Computed values

HISS gives a substitutional Li impurity at the Cu site (LiCu) (4-fold site) in Y₂Cu₂O₅ (Pnma) (site fraction 1/8) (remark: doubtful: a hybrid seldom loses a moment, so this one has probably kept a false state from its start) a computed width of the largest electronic gap close to EF of 1.997 eV, a computed highest occupied to lowest unoccupied eigenvalue gap of 1.997 eV, a total magnetic moment per cell of 0.000 μ_B and a max. atomic spin moment ms of 0.736 μ_B.

PET-MAD-S 1.6+D3(BJ) (machine-learned potential) predicts that the (11-20) face of K₂PbSnAs₂ (P3m1) (6.3 Å thick film) has a surface energy per unit area of 0.54 J/m².

r2SCAN meta-GGA gives TiSnS₃Se (Cm) a DOS within ~0.2 eV of EF of 0.156 states/eV per atom.

HSE06 hybrid DFT gives a sheet of Zr3S2Se4 a computed width of the largest electronic gap close to EF of 1.439 eV and a computed highest occupied to lowest unoccupied eigenvalue gap of 1.439 eV.

r2SCAN+SOC predicts that a neutral Bi vacancy in ScZrBi (I4/mmm) (30-atom cell, from the pure elements) has a formation energy E_f of 3.88 eV.

vdW-DF gives a (110) film of MoIr (thickness ≈ 10 Å, indexed as {100} in the underlying cubic cell, Cu substituted for the outermost Ir) a workfunction of 3.87 eV.

DFT-LDA predicts that a (010) film of dicalcium manganate (with a thickness of about 14 Å, orientation given in the ordered crystal's own axes) has a max. atomic spin moment ms of 2.997 μ_B.

vdW-DF predicts that the (001) face of BaAsF (Cmcm) (8.7 Å thick film) has a workfunction of 2.68 eV.

DFT (PBEsol) predicts that a (110) film of TiRuRhZn (about 8 Å thick, with Ni for the outermost Rh) (remark: doubtful) has a DOS within ~0.2 eV of EF of 0.661 states/eV per atom.

DFT (PBEsol) gives Al substituting for Bi in SrBi2O6 (P-31m) (1 in 6) a total magnetic moment per cell of 2 μ_B and a max. atomic spin moment ms of 0.271 μ_B.

r2SCAN+rVV10 gives a sheet of TaCoTe₅ (Cmcm) (2-layer stack) a cleaving energy of 0.45 J/m².

PBEsol+DMFT gives a substitutional Fe impurity at the Ni site (FeNi) in SrNiGe₃ (I4mm) (site fraction 1/5) a largest long-lived d-shell local moment in the paramagnetic state of 0.344 μ_B and a largest instantaneous d-shell moment m_inst of 1.736 μ_B.

HSE06 hybrid DFT predicts that the (110) face of thortveitite-type manganese(II) pyroarsenate (15.7 Å thick film) (remark: not the ground state; doubtful: the result may have an error that comes from the set-up or the analysis) has a max. atomic spin moment ms of 4.467 μ_B.

r2SCAN meta-GGA predicts that Ag₂Au₆Ga₂Sb (Cm) (remark: doubtful: it relaxed to a cell whose proportions differ from the given one's by over 8%) has a compression modulus of 80 GPa.

r2SCAN meta-GGA predicts that Ge substituting for P (site 4 of 4) in InGa6P7 (P1) (1 in 21) has a ΔE_sub of 1.84 eV.

DD-r2SCANH gives a substitutional S impurity at the Br site (SBr) in H₆AlO₄Br (C2/c) (site fraction 1/4) (remark: doubtful) a computed width of the largest electronic gap close to EF of 4.875 eV.